{"formula": "BaGa2GeO6", "sg": "R3", "case": "R3 order with 33% unlike pairs", "xc": "TM", "hole mass (harmonic mean over directions) [m_e]": 1.491}
{"formula": "Mg₆STe₅", "sg": "P3m1", "xc": "HSE", "calculated band gap [eV]": 2.79}
{"formula": "Ni4CuAl3", "sg": "P4/mmm", "xc": "GGA-PBEsol", "calculated band gap [eV]": 0.00}
{"formula": "Ca₂PbBiO₆", "sg": "R3", "case": "(101̄0) biaxial strain, ε = -0.5%", "xc": "GGA-PBEsol", "density of states within about 0.2 eV of the Fermi level [states/eV per atom]": 0.217, "energy relative to the unstrained cell [meV/atom]": 0.486, "mean in-plane stress, positive in tension [GPa]": -0.842}
{"formula": "BaCu₂InSe₃S", "sg": "Cm", "xc": "HSE", "calculated band gap [eV]": 0.00}
{"formula": "MnAs2O6", "sg": "P-31m", "case": "spins up-up-down", "xc": "GGA-PBEsol", "mean distance to the nearest neighbour [Å]": 1.891}
{"formula": "Hf₃Zr₂In₃", "sg": "Immm", "case": "lattice fixed to that of Hf₃Ti₂In₃", "xc": "GGA-PBEsol", "elastic Debye temperature [K]": 270.2}
{"formula": "Ge₂H₆O₂Te", "sg": "Cmcm", "xc": "rVV10", "calculated band gap [eV]": 1.69}
{"formula": "KNaPH", "sg": "P3m1", "case": "under uniaxial strain of -1.5% in the [112̄0] direction", "xc": "BEEF-vdW", "hole mass (harmonic mean over directions) [m_e]": 1.136, "energy relative to the unstrained cell [meV/atom]": 0.642, "uniaxial stress, positive in tension [GPa]": -0.527}
{"formula": "Cd₃STe₂", "sg": "Imm2", "xc": "Stillinger-Weber (force field)", "volume [Å³/atom]": 30.7}
{"formula": "Y₃PdAg₂", "sg": "P4/mmm", "xc": "MACE-MPA-0 (machine-learned potential)", "lowest optical phonon at the zone centre (negative if imaginary) [cm⁻¹]": 55.55}
{"formula": "dinickel boride (Ni₂B)", "sg": "I4/mcm", "xc": "r²SCAN", "lattice constant a [Å]": 4.929, "lattice constant c [Å]": 4.214, "density [g/cm³]": 8.318, "mean distance to the nearest neighbour [Å]": 2.111, "shortest distance from Ni to its first shell of neighbours [Å]": 2.113, "longest distance from Ni to its first shell of neighbours [Å]": 2.686, "experiment": "a = 4.993, c = 4.249 Å (CuAl2 type), density = 7.9 g/cm³ (CuAl2 type)"}
{"formula": "Hf₂SnSSe₅", "sg": "P3m1", "case": "(0001) biaxial strain, ε = -2%", "xc": "PET-OMAD-S+D3(BJ) (machine-learned potential)", "volume [Å³/atom]": 22.0}
{"formula": "CrAl₃", "sg": "I4/mmm", "xc": "r²SCAN+rVV10", "volume [Å³/atom]": 14.6}
{"formula": "KGaSiS₄", "sg": "C2", "xc": "r²SCAN", "volume [Å³/atom]": 25.7}
{"formula": "Mg₂NiGaO₆", "sg": "R3", "case": "+1% biaxial strain parallel to (0001), zero out-of-plane strain", "xc": "vdW-DF2", "density of states within about 0.2 eV of the Fermi level [states/eV per atom]": 0.557, "spin polarisation near the Fermi level [%]": -78.51, "largest spin moment on one atom [μB]": 0.186}
{"formula": "Mg6SnSiNF", "sg": "F-43m", "case": "-2.4% uniaxial strain along [111]", "xc": "LDA+SOC", "energy relative to the unstrained cell [meV/atom]": 3.345, "uniaxial stress, positive in tension [GPa]": -2.897}
{"formula": "Ga₅ScN₆", "sg": "Pmm2", "case": "lattice fixed to that of Ga₅AlN₆", "xc": "DSH", "calculated smallest direct gap [eV]": 3.980}
{"formula": "CoSnO3", "sg": "R-3", "case": "-2% uniaxial strain along [0001]", "xc": "LDA", "density of states within about 0.2 eV of the Fermi level [states/eV per atom]": 0.896, "spin polarisation near the Fermi level [%]": -99.72, "largest spin moment on one atom [μB]": 2.543}
{"formula": "HfTaS₂Se₂", "sg": "C2/m", "case": "(100) biaxial strain, ε = -1.5%", "xc": "OFR2", "calculated band gap [eV]": 0.00}
{"formula": "tetramanganese nitride (Mn₄N)", "sg": "Pm3̄m", "case": "(110) biaxial strain, ε = +1.5%", "xc": "r²SCAN", "remark": "doubtful", "orbital moment of the most magnetic element [μB]": 0.002, "energy relative to the unstrained cell [meV/atom]": 3.721, "mean in-plane stress, positive in tension [GPa]": 3.181}
{"formula": "Cs₂NaP", "sg": "P6₃/mmc", "xc": "LDA", "remark": "doubtful: it relaxed to a cell whose proportions differ from the given one's by over 8%", "calculated band gap [eV]": 0.60}
{"formula": "SiC₂N₄", "sg": "Pn3̄m", "case": "(111) biaxial strain, ε = +1.2%", "xc": "r²SCAN", "volume [Å³/atom]": 20.8}
{"formula": "Sr3Ru2O7", "sg": "I4/mmm", "case": "+1.8% shear strain between [110] and [001]", "xc": "GGA-PBEsol", "density of states within about 0.4 eV of the Fermi level [states/eV per atom]": 0.472, "spin polarisation near the Fermi level [%]": -14.22, "largest spin moment on one atom [μB]": 0.995, "energy relative to the unstrained cell [meV/atom]": 0.821, "shear stress [GPa]": 1.142}